Calculated properties

Fe on Cd's site in zinc-blende CdS (space group F-43m) was studied in DFT-HSE06, where its shortest Fe–S bond length, q = +1 equals 2.33 Å, its Fe off-site displacement, q = +1 equals 0.01 Å, its shortest Fe–S bond length, q = 0 equals 2.41 Å and its Fe off-site displacement, q = 0 equals 0.03 Å.